DFT results

[r2SCAN ΔSCF on r2SCAN+rVV10 geometries] W(110) (clean surface), surface W atom (bonded to H and 10 W, and to C of the adsorbate; level with the adsorbate-free surface's top heavy atom) beside intact adsorbed benzotriazole, adsorption density 0.88 nm⁻² (remark: its lab check passed, but had no case like this): BE(W 4f7/2) relative to the Fermi edge with single-line experimental calibration = 31.11 eV, W 4f7/2 core-level shift with respect to the substrate line = -0.28 eV, W 4f7/2 initial-state shift vs. the substrate line = -0.16 eV, W 4f7/2 core-level shift from the substrate line (final-state part only) = -0.12 eV